clean (100) surface of copper, Si atom (bonded to 2 N and 2 C) of intact adsorbed SiMe2(NMe2)2, surface concentration Γ = 0.99 nm⁻²; r2SCAN+rVV10; r(Si-N) 1.78 angstrom; shortest Si–C bond length 1.85 angstrom; longest Si–C bond 1.87 angstrom; Δz above the uppermost heavy atom of the adsorbate-free surface 3.2 angstrom
clean (111) surface of rhodium, Si atom (in C4H10NSi; bonded to N, and to 3 Rh of the surface) of reacted SiH3(NEt2) (split into C4H10NSi (on Rh) and 3 × H (on Rh)), surface concentration Γ = 1.01 nm⁻²; r2SCAN+rVV10 (remark: other products may be lower); r(Si-N) 1.69 angstrom; shortest adsorbate–surface Si–Rh distance 2.27 angstrom; longest adsorbate–surface Si–Rh bond 2.29 angstrom; Δz above the uppermost heavy atom of the adsorbate-free surface 1.7 angstrom